First-principles data

Sr2Ga3Si [No. 69], diffusion of interstitial Ga, path: the easiest that leads in all three directions
functional: r2SCAN on a learned potential's paths
activation energy for migration in all three dimensions: 1.04 eV

barium metavanadate [No. 21], vacancy-mediated Ba self-diffusion, ion charge: 2, path: the easiest that leads in all three directions
functional: r2SCAN on a learned potential's paths
activation energy for migration in all three dimensions: 2.01 eV

Ba2Bi3 [No. 71], diffusion of interstitial Bi, path: the easiest that leads in all three directions
functional: r2SCAN+rVV10 on a learned potential's paths
activation energy for migration in all three dimensions: 0.68 eV

magnesium hexafluoroantimonate [No. 2], diffusion of interstitial Mg, ion charge: 2, path: the easiest that leads in all three directions
functional: r2SCAN+rVV10 on a learned potential's paths
activation energy for migration in all three dimensions: 2.75 eV

orthorhombic germanium monosulfide [No. 62], vacancy-mediated Ge self-diffusion, ion charge: 2, path: the easiest that leads in all three directions
functional: r2SCAN+rVV10 on a learned potential's paths
activation energy for migration in all three dimensions: 1.32 eV

Sr3W2O9 [No. 15], vacancy-mediated Sr self-diffusion, ion charge: 2, path: the easiest that leads in all three directions
functional: r2SCAN on a learned potential's paths
activation energy for migration in all three dimensions: 3.59 eV

La3Ag2Sn [Cmmm], La migration by the interstitial mechanism, path: the easiest that leads in all three directions
functional: r2SCAN on a learned potential's paths
activation energy for migration in all three dimensions: 0.89 eV

Mg2CdTeSe2 [No. 36], diffusion of interstitial Se, path: the easiest that leads in all three directions
functional: r2SCAN+rVV10 on a learned potential's paths
activation energy for migration in all three dimensions: 0.51 eV

Ca2SnO4 [Pbam], Ca migration by the vacancy mechanism, charge: 2, path: the easiest that leads in all three directions
functional: r2SCAN on a learned potential's paths
activation energy for migration in all three dimensions: 2.03 eV

LaGe [Pnma], Ge migration by the interstitial mechanism, path: the easiest that leads in all three directions
functional: r2SCAN on a learned potential's paths
activation energy for migration in all three dimensions: 1.02 eV

silver metasilicate [No. 19], vacancy-mediated Ag self-diffusion, ion charge: 1, path: the easiest that leads in all three directions
functional: r2SCAN on a learned potential's paths
activation energy for migration in all three dimensions: 0.52 eV

ordered AlSb0.5As0.5 [No. 115], vacancy-mediated Al self-diffusion, ion charge: 3, path: the easiest that leads in all three directions
functional: r2SCAN+rVV10 on a learned potential's paths
activation energy for migration in all three dimensions: 1.84 eV

ordered Cd0.125Zn0.875Se [No. 216], diffusion of interstitial Se, path: the easiest that leads in all three directions
functional: r2SCAN on a learned potential's paths
activation energy for migration in all three dimensions: 0.15 eV

manganese metasilicate clinopyroxene, vacancy-mediated Mn self-diffusion, ion charge: 2, path: the easiest that leads in all three directions
functional: r2SCAN+U on a learned potential's paths
activation energy for migration in all three dimensions: 2.51 eV

YbCr2Al20 [No. 227], diffusion of interstitial Al, path: the easiest that leads in all three directions
functional: r2SCAN on a learned potential's paths
activation energy for migration in all three dimensions: 0.20 eV

Ti6O [No. 163], diffusion of interstitial O, path: the easiest that leads in all three directions
functional: r2SCAN on a learned potential's paths
activation energy for migration in all three dimensions: 2.70 eV

U3TaC4 [No. 13], vacancy-mediated C self-diffusion, path: the easiest that leads in all three directions
functional: r2SCAN on a learned potential's paths
activation energy for migration in all three dimensions: 1.93 eV

Nb3Se4 [P63/m], Se migration by the vacancy mechanism, path: the easiest that leads in all three directions
functional: r2SCAN on a learned potential's paths
activation energy for migration in all three dimensions: 2.91 eV

hcp silver [No. 194], vacancy-mediated Ag self-diffusion, path: the easiest that leads in all three directions
functional: r2SCAN on a learned potential's paths
activation energy for migration in all three dimensions: 0.60 eV

Ruddlesden-Popper dicalcium manganate [No. 142], vacancy-mediated Ca self-diffusion, ion charge: 2, path: the easiest that leads in all three directions
functional: r2SCAN+U on a learned potential's paths
activation energy for migration in all three dimensions: 4.07 eV

wurtzite CdS [P63mc], Cd migration by the vacancy mechanism, charge: 2, path: the easiest that leads in all three directions
functional: r2SCAN+rVV10 on a learned potential's paths
activation energy for migration in all three dimensions: 0.79 eV

tolovkite (IrSbS) [No. 198], diffusion of interstitial S, path: the easiest that leads in all three directions
functional: r2SCAN on a learned potential's paths
activation energy for migration in all three dimensions: 1.08 eV

ordered In0.5Al0.5N [No. 33], vacancy-mediated Al self-diffusion, ion charge: 3, path: the easiest that leads in all three directions
functional: r2SCAN on a learned potential's paths
activation energy for migration in all three dimensions: 3.26 eV

Sr2RuO5 [No. 62], vacancy-mediated Sr self-diffusion, ion charge: 2, path: the easiest that leads in all three directions
functional: r2SCAN on a learned potential's paths
activation energy for migration in all three dimensions: 2.20 eV